Computed values

[rev-vdW-DF2] Pd_Si in PtSi(011) (Si termination, depth 3.1 Å), axes b < a < c: height of Pd above the clean surface's top atoms = -2.80 Å, displacement of Pd from the lattice site = 0.34 Å, distance from Pd to the nearest Si = 2.49 Å, distance from Pd to the nearest Pt = 2.66 Å, Bader charge of Pd = -0.21 e, largest displacement of a host atom = 0.60 Å